DFT results

sodium bismuthide (Na3Bi), (110)-oriented slab, about 13 Å thick, with silver in place of the outermost sodium
functional: PBEsol
average nearest-neighbour interatomic distance: 3.057 Å
vertical distance between the top and bottom atoms: 11.11 Å
substituent–host nearest-neighbor distance in the film: 2.855 Å